{"formula": "strontium hafnium oxide SrHfO3", "sg": "Pm-3m", "case": "on the lattice of SrTiO3", "xc": "PBEsol", "mean NN distance [Å]": 2.109, "mean distance between the hafnium site and the 6 closest atoms [Å]": 1.948}